Calculated properties

Q: What does r2SCAN+rVV10 give for a (110)-oriented Be3 Te4 Zn1 surface (space group I-42m)?
A: The surface formation energy is 0.54 J m-2.

Q: What does r2SCAN give for the (100) surface of calcium-ferrite-type CaGa2O4 (space group Pnma)?
A: The surface formation energy is 1.30 J m-2.

Q: What does r2SCAN+rVV10 give for a (110)-oriented As42 Os1 Re16 W1 surface (space group Cm)?
A: The surface formation energy is 1.14 J m-2.

Q: What does r2SCAN give for the (10-14) surface of TlBa2NbO6 (space group R-3)?
A: The surface formation energy is 1.02 J m-2.